Computed values

At the r2SCAN+D3(BJ)-ATM level, NaPtPS4 (I4/mcm) shows a heat of formation of -0.72 eV atom⁻¹.
At the GGA-PBEsol level, ordered CuAl0.75Ga0.25Ge (I4mm) shows a heat of formation of -0.02 eV atom⁻¹.
According to RPA@r2SCAN, HfMn3CuZn (R3m) has a heat of formation of -0.02 eV atom⁻¹.
According to rMS-RPBEl, Ba2TiTaO6 (P4/mmm) (remark: doubtful: it includes the strain energy of another functional's geometry) has a heat of formation of -2.88 eV atom⁻¹.
According to TPSS, ordered La2Se2.5S0.5 (Pm) (remark: doubtful: it includes the strain energy of another functional's geometry) has a heat of formation of -2.09 eV atom⁻¹.
According to AM05, TiRuAl (Cmcm) has a heat of formation of -0.50 eV atom⁻¹.
At the HSE level, YNbO4 (F-43m) shows a heat of formation of -3.09 eV atom⁻¹.
According to GGA-PBEsol, YRuSi (P-6m2) has a heat of formation of -0.64 eV atom⁻¹.
According to r²SCAN, MgLaIrGe2 (I-4m2) has a heat of formation of -0.73 eV atom⁻¹.
According to HSE, Na2CdGeTe2Se2 (C2) has a heat of formation of -0.66 eV atom⁻¹.
At the TPSS level, Nb6PdRh (Pm-3) (remark: doubtful: it includes the strain energy of another functional's geometry) shows a heat of formation of -0.18 eV atom⁻¹.
According to GGA-PBEsol, ZrVSi (P4/nmm) has a heat of formation of -0.81 eV atom⁻¹.
At the r²SCAN level, ordered Cs1.5Li1.5Bi (R-3m) shows a heat of formation of -0.57 eV atom⁻¹.
According to PET-OMat-S (machine-learned potential), TaNbWCu3 (Pm) has a heat of formation of 0.19 eV atom⁻¹.
According to HSE, Ti3Au2NiInAl2 (Amm2) has a heat of formation of -0.47 eV atom⁻¹.
According to r²SCAN, MnVFe10 (C2/m) (remark: doubtful) has a heat of formation of -0.01 eV atom⁻¹.
According to GGA-PBEsol, ZnInGaTeS3 (P1) has a heat of formation of -0.59 eV atom⁻¹.
At the DFT-LDA level, Sr2AuP (R3m) (remark: doubtful: it includes the strain energy of another functional's geometry) shows a heat of formation of -0.80 eV atom⁻¹.
According to r²SCAN, ScCo4Au (F-43m) has a heat of formation of -0.21 eV atom⁻¹.
At the MACE-MPA-0 (machine-learned potential) level, BiTaSe4 (I41/a) shows a heat of formation of -0.35 eV atom⁻¹.
According to GGA-PBEsol, Ca4GeAs (P4/mmm) has a heat of formation of -0.80 eV atom⁻¹.
At the DFT-LDA level, Mg2Sc2Ni (I4/mmm) shows a heat of formation of -0.25 eV atom⁻¹.
According to SCAN, BaNiCu2 (R-3m) has a heat of formation of 0.00 eV atom⁻¹.
According to RPA@r2SCAN, ScHf5 (P-62m) has a heat of formation of 0.00 eV atom⁻¹.